Calculated properties

a C vacancy with added 2 H near the interface of SiO2 on the polar faces of 4H-SiC (3.8 Å into the 4H-SiC from interface 1, the Si face, (0001), of 4H-SiC against SiO2) was studied in HSE06 hybrid DFT (remark: one site in one model; this method missed its lab check), where its isotropic hyperfine coupling constant A_iso of the 29Si nucleus with the most spin density, charge state -1 equals -177.9 MHz.